Simulation summary

HISS + transition-state theory with a kT/h prefactor run on near-interface Si dangling bond with three O back-bonds at SiO2/Si-strained Si0.5Ge0.5(001), 3.6 Å into the amorphous SiO2 from interface 2, total charge 0, reaction: Si-H + HF → Si-F + H2 (remark: one path at one site in one model; the reactants have a lower arrangement; not checked against measurements) finished: log10 k_f (k_f in s⁻¹, ZPE-corrected) at 125 °C = -1.6, log10 k_f (k_f in s⁻¹, ZPE-corrected) at 400 °C = 4.5
HSE06 + transition-state theory with a kT/h prefactor run on near-interface O vacancy in polar-face SiO2/4H-SiC interface model 3, 0.6 Å into the amorphous SiO2 from interface 2, the C face, (000-1), of 4H-SiC against SiO2, total charge +1, reaction: among the atoms of Si-H-C, a step that breaks C-H and Si-H and forms C-Si and O-H (remark: one path at one site in one model; a more direct path may be much lower; the reactants have a lower arrangement; not checked against measurements) finished: log10 k_f (k_f in s⁻¹, ZPE-corrected) at 125 °C = 6.2, log10 k_f (k_f in s⁻¹, ZPE-corrected) at 400 °C = 9.2
r²SCAN+rVV10 + transition-state theory with a kT/h prefactor run on non-defective Ga-O bond near the Al2O3-on-In0.5Ga0.5As(110) interface, 0.0 Å into the amorphous Al2O3 from interface 1, the upper (110) face of In0.5Ga0.5As against Al2O3, total charge 0, reaction: Ga-O + H2 → Ga-H + H-O (remark: one path at one site in one model; not checked against measurements) finished: log10 k_f (k_f in s⁻¹, ZPE-corrected) at 125 °C = 5.2, log10 k_f (k_f in s⁻¹, ZPE-corrected) at 400 °C = 8.6
HSE06 + transition-state theory with a kT/h prefactor run on V_O near the interfaces of SiO2 on polar-terminated GaN, 1.2 Å into the amorphous SiO2 from interface 1, the Ga face, (0001), of GaN against SiO2, total charge +2, reaction: H in the O vacancy + H on a nearby anion → the vacancy + H2 (remark: one path at one site in one model; not checked against measurements) finished: log10 k_f (k_f in s⁻¹, ZPE-corrected) at 125 °C = 6.2, log10 k_f (k_f in s⁻¹, ZPE-corrected) at 400 °C = 9.1, base-10 logarithm of the reverse rate constant (s⁻¹) including zero-point energy at 125 °C = 3.1, base-10 logarithm of the reverse rate constant (s⁻¹) including zero-point energy at 400 °C = 7.3
HSE06 + transition-state theory with a kT/h prefactor run on O vacancy near the interface of SiO2 on Si0.75Ge0.25(001) at the in-plane lattice constant of Si, 0.9 Å into the Si0.75Ge0.25 from interface 1, total charge 0, reaction: among the atoms of Si-Si + NH3, a step that breaks N-H and forms Si-H (remark: one path at one site in one model; a more direct path may be much lower; not checked against measurements) finished: log10 k_f (k_f in s⁻¹, ZPE-corrected) at 125 °C = 9.2, log10 k_f (k_f in s⁻¹, ZPE-corrected) at 400 °C = 10.9, base-10 logarithm of the reverse rate constant (s⁻¹) including zero-point energy at 125 °C = 3.2, base-10 logarithm of the reverse rate constant (s⁻¹) including zero-point energy at 400 °C = 7.4
HSE06 + transition-state theory with a kT/h prefactor run on Si dangling bond backed by two O and one Si near the SiO2/Si(111) interface, 1.4 Å into the amorphous SiO2 from interface 1, total charge +1, reaction: Si-H + H in a bond of the channel → bare Si + H2 (remark: one path at one site in one model; the reactants have a lower arrangement; this method missed its lab check) finished: log10 k_f (k_f in s⁻¹, ZPE-corrected) at 125 °C = -1.3, log10 k_f (k_f in s⁻¹, ZPE-corrected) at 400 °C = 4.8
HISS + transition-state theory with a kT/h prefactor run on a Ge dangling bond (backed by three Ge) near the interface of SiO2 on Ge(001), 1.1 Å into the Ge from interface 2, total charge 0, reaction: Ge-H → bare Ge + H in a nearby bond (remark: one path at one site in one model; not checked against measurements) finished: log10 k_f (k_f in s⁻¹, ZPE-corrected) at 125 °C = -15.3, log10 k_f (k_f in s⁻¹, ZPE-corrected) at 400 °C = -3.6
HISS + transition-state theory with a kT/h prefactor run on a Si dangling bond (backed by three Si) near the interface of Al2O3 on Si(001), 0.5 Å into the Si from interface 2, the lower (001) face of Si against Al2O3, total charge 0, reaction: Si-H + H2O → Si-OH + H2 (remark: one path at one site in one model; the reactants have a lower arrangement; not checked against measurements) finished: log10 k_f (k_f in s⁻¹, ZPE-corrected) at 125 °C = -11.3, log10 k_f (k_f in s⁻¹, ZPE-corrected) at 400 °C = -1.2